Simulation summary

crystal & space group & case & method & remark & result \\
\hline
ordered Hf0.5Zr0.5O2 & No. 7 & La–W defect pair (La_Hf–W_Hf), polar orthorhombic phase, Hf and Zr in alternate (001) planes, charge -2, spin 3/2, about C1 symmetry, nucleus: Zr with 7 O at 2.08 to 2.22 Å, 3.43 Å from the atom with the most spin & HSE06 & - & N↑ − N↓ in the atom's Voronoi cell 0.009 electrons; s contribution to the site's PAW-sphere spin magnetisation 0.004 electrons; integrated d spin density inside the atomic PAW sphere 0.007 electrons \\
monoclinic HfO2 & P21/c & La on Hf's site, charge +2, spin 3/2, about C1 symmetry, nucleus: Hf with 7 O at 2.05 to 2.18 Å, 7.86 Å from the atom with the most spin & PBEsol on HSE06 geometries & a lower, rearranged state exists & N↑ − N↓ in the atom's Voronoi cell -0.014 electrons \\
beta-gallium oxide & No. 12 & Li–Ti defect pair (Li_Ga–Ti_Ga), charge +1, spin 1, on the Ga site with 4 O at a mean 1.84 Å and the Ga site with 6 O at a mean 2.00 Å, about C1 symmetry, nucleus: Ti with 6 O at 1.75 to 2.21 Å, part of the defect, 4.55 Å from the atom with the most spin & DD-PBE0 on HSE06 geometries & - & N↑ − N↓ in the atom's Voronoi cell -0.001 electrons \\
baddeleyite (zirconia) & - & Al–Ta defect pair (Al_Zr–Ta_Zr), charge +1, spin 1/2, about C1 symmetry, nucleus: Al with 6 O at 1.85 to 2.07 Å, part of the defect, 2.07 Å from the atom with the most spin & DD-PBE0 on HSE06 geometries & a lower, rearranged state exists & N↑ − N↓ in the atom's Voronoi cell -0.008 electrons \\
cubic diamond (carbon) & - & Mg–H defect pair (Mg_C–H_i), charge 0, spin 1/2, about Cs symmetry, nucleus: C with 3 C at 1.46 to 1.53 Å and 1 Mg at 1.80 Å, with the most spin, mean of 2 alike & r2SCAN on HSE06 geometries & - & N↑ − N↓ in the atom's Voronoi cell 0.297 electrons \\
3C-SiC & F-43m & Pt on Si's site, 3C polytype, charge 0, spin 1, about Cs symmetry, nucleus: C with 4 Si at 1.88 to 1.89 Å, 4.78 Å from the atom with the most spin, mean of 4 alike & r2SCAN on HSE06 geometries & the ground state is unsure & N↑ − N↓ in the atom's Voronoi cell 0.029 electrons \\
zincblende Si0.5Ge0.5 & - & Cr dopant on a Si site (Cr_Si), an ordered alloy, charge 0, spin 1, about Td symmetry, nucleus: Si with 4 Ge at 2.40 Å, 6.79 Å from the atom with the most spin, mean of 12 alike & DD-PBE0 on HSE06 geometries & may be spin-contaminated & N↑ − N↓ in the atom's Voronoi cell 0.000 electrons \\
aluminum nitride & - & Zr–vacancy defect pair (Zr_Al–V_Al), charge -1, spin 1/2, about C1 symmetry, nucleus: Zr with 5 N at 1.93 to 2.52 Å, part of the defect, 4.27 Å from the atom with the most spin & DD-PBE0 on HSE06 geometries & - & N↑ − N↓ in the atom's Voronoi cell 0.001 electrons \\
anatase titanium dioxide & - & Mn dopant on a Ti site (Mn_Ti), charge +1, spin 2, about Cs symmetry, nucleus: Mn with 6 O at 1.84 to 1.94 Å, part of the defect and with the most spin & DD-PBE0 on HSE06 geometries & a lower, rearranged state exists; a state with opposed spins is lower; the ground state is unsure & N↑ − N↓ in the atom's Voronoi cell 2.765 electrons \\
zinc-blende GaAs & F-43m & O on As's site next to Se on As's site, charge +1, spin 1/2, about Cs symmetry, nucleus: Ga with 4 As at 2.44 to 2.46 Å, 4.09 Å from the atom with the most spin, mean of 2 alike & HSE06 & this charge is never the stable one & N↑ − N↓ in the atom's Voronoi cell 0.025 electrons; s contribution to the site's PAW-sphere spin magnetisation 0.006 electrons; Np↑ − Np↓ in the atom's PAW sphere 0.013 electrons; integrated d spin density inside the atomic PAW sphere 0.004 electrons \\
diamond cubic Si & Fd-3m & In on Si's site next to S on Si's site, charge 0, spin 1/2, about C3v symmetry, nucleus: Si with 4 Si at 2.35 to 2.37 Å, 3.76 Å from the atom with the most spin, mean of 6 alike & PBEsol on HSE06 geometries & probably depends on the cell's size & N↑ − N↓ in the atom's Voronoi cell 0.014 electrons \\
θ-alumina & No. 12 & Mg–Si defect pair (Mg_Al–Si_Al), charge +1, spin 1/2, on the Al site with 4 O at a mean 1.77 Å and the Al site with 6 O at a mean 1.93 Å, about C1 symmetry, nucleus: Si with 4 O at 1.62 to 1.67 Å, part of the defect, 4.38 Å from the atom with the most spin & DD-PBE0 on HSE06 geometries & HSE06, which gave the structure, may spread the hole too far & N↑ − N↓ in the atom's Voronoi cell 0.000 electrons \\
β-silicon nitride & - & Ir interstitial defect (Ir_i), charge +2, spin 1/2, about Ci symmetry, nucleus: Si with 4 N at 1.70 to 1.78 Å, 2.84 Å from the atom with the most spin, mean of 2 alike & DD-PBE0 on HSE06 geometries & - & N↑ − N↓ in the atom's Voronoi cell -0.001 electrons \\
A-lanthanum oxide & - & Hf–vacancy defect pair (Hf_La–V_La), charge -3, spin 1/2, about C1 symmetry, nucleus: La with 7 O at 2.33 to 2.75 Å, 6.8 Å from the atom with the most spin & PBEsol on HSE06 geometries & not fully relaxed; probably depends on the cell's size & N↑ − N↓ in the atom's Voronoi cell 0.006 electrons \\
cubic yttrium oxide & No. 206 & H–H defect pair (H_i–H_i), charge -1, spin 1/2, about C3 symmetry, nucleus: Y with 6 O at 2.25 to 2.34 Å, 4.44 Å from the atom with the most spin, mean of 3 alike & r2SCAN on HSE06 geometries & this charge is never the stable one & N↑ − N↓ in the atom's Voronoi cell 0.001 electrons \\
indium phosphide & - & N–O defect pair (N_P–O_P), charge 0, spin 1/2, about Cs symmetry, nucleus: In with 1 N at 2.23 Å and 3 P at 2.58 to 2.59 Å, 3.72 Å from the atom with the most spin & HSE06 & - & N↑ − N↓ in the atom's Voronoi cell 0.017 electrons; s contribution to the site's PAW-sphere spin magnetisation 0.007 electrons; Np↑ − Np↓ in the atom's PAW sphere 0.013 electrons; integrated d spin density inside the atomic PAW sphere 0.002 electrons \\